DFT results

PdNa2O3 in C2/m by DFT-PBEsol -> lowest optical phonon at the zone centre (negative if imaginary) 131.1 cm⁻¹, mean electronic relative permittivity 6.132, long-wavelength refractive index (mean over directions) 2.476
RuPt in P4/mmm by DFT (LDA) -> lowest optical phonon at the zone centre (negative if imaginary) 169.0 cm⁻¹
rock-salt InN in Fm-3m, +1% uniaxial strain along [111], other dimensions held by GFN1-xTB (tight binding) -> lowest optical phonon at the zone centre (negative if imaginary) 250.4 cm⁻¹
B3AlP2Sb2 in P3m1 by DFT-PBEsol -> lowest optical phonon at the zone centre (negative if imaginary) 44.30 cm⁻¹
Ca2AlVO6 in Fm-3m by PET-MAD-S 1.6 (machine-learned potential) -> lowest optical phonon at the zone centre (negative if imaginary) -166.6 cm⁻¹
HgRh2Ca2 in Immm by hybrid DFT (HSE06) -> lowest optical phonon at the zone centre (negative if imaginary) 79.83 cm⁻¹
Ru2TbB2 in I4/mmm, -1.5% axial strain in the [110] direction by DFT-PBEsol -> lowest optical phonon at the zone centre (negative if imaginary) 101.1 cm⁻¹
B2 PdLi, (111) plane strained biaxially by +2% by DFT-PBEsol -> lowest optical phonon at the zone centre (negative if imaginary) 365.7 cm⁻¹
MgBe2Sb2 in P-3m1 by PET-OMat-S (machine-learned potential) -> lowest optical phonon at the zone centre (negative if imaginary) 40.42 cm⁻¹
ordered Ge3.5Si1.5C2 in R3m by DFT (r2SCAN) -> lowest optical phonon at the zone centre (negative if imaginary) 48.08 cm⁻¹
Zn3BeSe2Te2 in Pmm2, P = 4.5 GPa by DFT (r2SCAN) -> lowest optical phonon at the zone centre (negative if imaginary) 46.47 cm⁻¹, mean electronic relative permittivity 6.962, long-wavelength refractive index (mean over directions) 2.639
GaCdAuTe3 in Cm by DFT-PBEsol -> lowest optical phonon at the zone centre (negative if imaginary) 22.62 cm⁻¹
Ca2Cu2SbAs in P-6m2 by hybrid DFT (HSE06) -> lowest optical phonon at the zone centre (negative if imaginary) 64.47 cm⁻¹
Ni3Cu2La in P6/mmm by DFT (LDA) -> lowest optical phonon at the zone centre (negative if imaginary) 51.58 cm⁻¹
In4AlPAs4 in R3m, -3% uniaxial strain along [11-20], other dimensions held by hybrid DFT (HSE06) -> lowest optical phonon at the zone centre (negative if imaginary) 35.06 cm⁻¹
SnCdK2S4 in I-4, P = 2 GPa by DFT (r2SCAN) -> lowest optical phonon at the zone centre (negative if imaginary) 57.06 cm⁻¹, mean electronic relative permittivity 4.379, long-wavelength refractive index (mean over directions) 2.093, birefringence (extraordinary less ordinary index) -0.124
Ga2ZnNiLa in I-4m2 by DFT (r2SCAN) -> lowest optical phonon at the zone centre (negative if imaginary) 39.06 cm⁻¹
TlKH2Cl4 in I422 by B3LYP -> lowest optical phonon at the zone centre (negative if imaginary) -33.91 cm⁻¹
CaZrO3 in Pm-3m, on the lattice of CaGeO3 by optB88-vdW (remark: doubtful: the result may have an error that comes from the set-up or the analysis) -> lowest optical phonon at the zone centre (negative if imaginary) -408.8 cm⁻¹
HfTiAg in P4/nmm by DFT-PBEsol -> lowest optical phonon at the zone centre (negative if imaginary) 74.80 cm⁻¹
ordered SiSe1.5S0.5 in Fmm2 by DFT (r2SCAN) (remark: doubtful: it relaxed to a cell whose proportions differ from the given one's by over 8%) -> lowest optical phonon at the zone centre (negative if imaginary) -245.0 cm⁻¹
Zr4HfS3Se7 in P3m1, +2% axial strain in the [11-20] direction by r²SCAN+D3(BJ) -> lowest optical phonon at the zone centre (negative if imaginary) 13.11 cm⁻¹
CaC2-type YC2, +1% axial strain in the [110] direction by N12 -> lowest optical phonon at the zone centre (negative if imaginary) 314.1 cm⁻¹
InAuRa2O4 in P4/mmm, (110) plane strained biaxially by -0.75% by hybrid DFT (HSE06) -> lowest optical phonon at the zone centre (negative if imaginary) 56.43 cm⁻¹
hexagonal La2O3 by DFT-PBEsol -> lowest optical phonon at the zone centre (negative if imaginary) 104.0 cm⁻¹, mean lattice thermal conductivity at 300 K 4.034 W/(m K), lattice thermal conductivity across the c axis at 300 K 4.111 W/(m K), lattice thermal conductivity along the c axis at 300 K 3.879 W/(m K), mean lattice thermal conductivity at 300 K with a single isotope of each element 4.035 W/(m K)
KTiF5 in Immm by DFT-PBEsol -> lowest optical phonon at the zone centre (negative if imaginary) 21.42 cm⁻¹, mean electronic relative permittivity 2.114, long-wavelength refractive index (mean over directions) 1.454
MAX-phase GaMo2C, -1% axial strain in the [1-100] direction by DFT-PBEsol -> lowest optical phonon at the zone centre (negative if imaginary) 80.12 cm⁻¹
Ni2LaMgAs2 in P-3m1 by DFT-PBEsol -> lowest optical phonon at the zone centre (negative if imaginary) 102.3 cm⁻¹
PbThK2SeS3 in Pm by PET-OMat-S (machine-learned potential) -> lowest optical phonon at the zone centre (negative if imaginary) 42.13 cm⁻¹
TaSe2 in R-3m by optB88-vdW -> lowest optical phonon at the zone centre (negative if imaginary) 139.8 cm⁻¹
ordered TiS1.5Te0.5 in P3m1 by r²SCAN+rVV10 -> lowest optical phonon at the zone centre (negative if imaginary) 22.12 cm⁻¹
3R-MoS2 in R3m, +1.2% shear strain between [1-100] and [0001] by HSE06+D3 -> lowest optical phonon at the zone centre (negative if imaginary) 301.0 cm⁻¹